Simulation summary

Compound	Space group	Theory	Result
CAN-type AlPO4 at 339 K and 8 bar	-	PBE-D3(BJ)	E_rel (referenced to the quartz form) 10.4 kJ/mol per T
SrCu₄Sn₂	I4/mcm, no. 140	DFT-PBE	enthalpy of formation -0.22 eV atom⁻¹